Simulation summary

* HNMe2 adsorbed on W(110), with half a layer of O in threefold hollows (2×1), coverage 0.88 per nm², intact: rev-vdW-DF2 minimum N-W distance between adsorbate N and surface W 2.38 Å